Y3PdNiCuSi3 in P-6, -2.4% biaxial strain in the (0001) plane by HSE06 -> cell volume per atom 17.2 Å³/atom